| Crystal | Case | Functional | Remark | Result |
|---|---|---|---|---|
| hydrolytic scission of the Si–N linkage of SiF3-NHSiH3, a molecular model of silicon nitride, facilitated by F⁻ in aqueous medium | 3 further explicit waters, etchant at 1 mol/L, associative path | ωB97M-V/SMD//B3LYP-D4 | this method missed its lab check; the change with temperature is unreliable; another path, with a much lower barrier, may be taken instead; ωB97M-V's Si-N barriers are far below those from measured etch rates | overall free-energy barrier ΔG‡ (80 °C, largest climb from the reactants or any earlier minimum) 73.1 kJ/mol; log10 of the Eyring rate constant per bond (s⁻¹) at 80 °C and 1 M etchant 2.1 |
| wet-etch reaction in which aqueous H3PO4 cleaves the P-O bond of PO(OH)2-OSi(OH)3 (a molecular model of phosphosilicate glass) | 3 further explicit waters, etchant at 1 mol/L, direct path with no adduct | ωB97M-V/SMD//B3LYP-D4 | this method missed its lab check; the change with temperature is unreliable | overall free-energy barrier ΔG‡ (80 °C, largest climb from the reactants or any earlier minimum) 156.3 kJ/mol; log10 of the Eyring rate constant per bond (s⁻¹) at 80 °C and 1 M etchant -10.3; overall free-energy barrier ΔG‡ (160 °C, largest climb from the reactants or any earlier minimum) 173.1 kJ/mol; log10 of the Eyring rate constant per bond (s⁻¹) at 160 °C and 1 M etchant -7.9 |
| the aqueous cleavage of the Si-Cl bond of Si(OSiH3)2(OH)-Cl (a cluster model of SiO2 with leftover Cl) by water (helped by HF) | 3 further explicit waters, etchant at 1 mol/L, associative path | ωB97M-V/SMD//B3LYP-D4 | this method missed its lab check; the change with temperature is unreliable | overall free-energy barrier ΔG‡ (80 °C, largest climb from the reactants or any earlier minimum) 58.4 kJ/mol; log10 of the Eyring rate constant per bond (s⁻¹) at 80 °C and 1 M etchant 4.2 |
| aqueous cleavage of the Si-Si bond of SiH3-SiH3 (a cluster model of silicon) by water (helped by HF) | 3 further explicit waters, etchant at 1 mol/L, direct path with no adduct | ωB97M-V/SMD//B3LYP-D4 | this method missed its lab check; the change with temperature is unreliable | overall free-energy barrier ΔG‡ (80 °C, largest climb from the reactants or any earlier minimum) 146.3 kJ/mol; log10 of the Eyring rate constant per bond (s⁻¹) at 80 °C and 1 M etchant -8.8 |